With rev-vdW-DF2, we obtain for the band of the scissor of SH2 bonded to Zn (the higher in wavenumber of 2 such; one mode per cell) at the reacting site after the step S-H* + SiMe3(NMe2) → S-SiMe3* + HNMe2 on H$_{2}$S-covered zinc-blende ZnS(110) (one molecule per topmost Zn, degree of dissociation into SH and H equal to 1/3) (1.2 nm² per periodic cell) (remark: the product may have lower forms) a harmonic vibrational frequency of 1138 cm-1.
Calculations on the reaction O-SiHMe(OEt)* + H2O → O-SiHMe(OH)* + EtOH (co-reactant's ligand exchange; following O-H* + SiHMe(OEt)2 → O-SiHMe(OEt)* + EtOH; the grafted Si is bonded to one O of the surface) on α-cristobalite SiO$_{2}$(101) slab with 4.9 single Si–OH groups per square nanometer of surface (A$_{cell}$ = 1.63 nm²) with transition-state theory on RPBE//r2SCAN+rVV10 (remark: r2SCAN+rVV10 missed its lab check on barriers; a higher saddle may lie on the way) yield a log10 of the rate constant (s⁻¹) for reaction from the adsorbed state at 300 °C of 0.3 and a log10 of the rate constant (s⁻¹) for reaction from the adsorbed state at 400 °C of 1.9.
With r2SCAN, we obtain for a free-standing (101) slab, 0.67 nm thick, of Os$_{2}$Al$_{3}$ (I4/mmm, tetragonal) (11 atomic planes, both surfaces truncated at the Al plane 0.59 Å above the next Al plane, current in the [1$\bar{1}$$\bar{1}$] direction at 300 K) (remark: not checked against measurements) a G$_{ball}$/W of 3.58 G₀/nm, a conductance per unit cross-section in the ballistic limit of 0.415 ×10¹⁵ S/m², a ratio of ballistic conductance per cross-sectional area to that of the bulk of 1.38 and a conductivity relative to bulk at the same constant relaxation time of 1.30.
With r2SCAN+rVV10, we obtain for the etch step (*Si)(*SiH)2SiH + F2(g) → (*Si)(*SiH)2SiF + HF(g) (F2 replacing H) on (110)-oriented silicon in which every top surface atom carries one H atom (A$_{cell}$ = 1.25 nm²) (remark: not checked against measurements; the molecule's second half may instead land elsewhere or escape) an E(adsorbed products) − E(separated reactants) of -6.78 eV and an energy required to desorb the volatile reaction product of 0.13 eV.
With CCSD(T)//ωB97X-D3(BJ), we obtain for the electron-impact fragmentation of MoCl$_{6}$ gas into the cation MoCl$_{5}$⁺ and the atomic anion Cl⁻ (remark: not checked against measurements; some of this molecule's thresholds have a large triples correction) a reaction threshold energy from thermochemistry at 0 K of 6.91 eV.
With ωB97X-D3(BJ), we obtain for gaseous Rh(NH2NH)(chd) (chd: 1,3-cyclohexadiene) a permanent electric dipole moment (μ) of 2.43 D.
Calculations on a silicon dangling bond with two O back-bonds and one Si back-bond near the SiO$_{2}$/Si(111) interface (1.4 Å into the amorphous SiO2 from interface 1, total charge 0, reaction: Si-H + H2O → Si-OH + H2) with HSE06 (remark: one path at one site in one model; not checked against measurements) yield an E$_{IS}$ − [E(neutral passivated site) + E(H$_{2}$O, gas)] of 0.05 eV, an E(TS) w.r.t. isolated passivated site (q = 0) + gas-phase H$_{2}$O of 1.68 eV and a FS energy vs. lone neutral passivated center and H$_{2}$O(g) of -0.41 eV.
With rev-vdW-DF2, we obtain for AlH(CH$_{3}$)$_{2}$ adsorbed on Al-terminated γ-TiAl(110) precovered with 7.3 Br per nm² (slab cell with a surface area of 1.37 nm²) (remark: the surface itself rearranges; the layer has a lower arrangement that the search missed; may include a further rebuilding of the surface) a nearest-neighbour H_ads–Al_surf distance of 1.73 Å, a longest intra-adsorbate Al-C bond length of 1.97 Å and an intra-adsorbate Al–H bond length of 1.71 Å.